Calculated properties

Formula; Space group; Case; Theory; WF [eV]
ScRuIn(10-10) surface; P-62m; 17.5 Å film; MS1; 4.18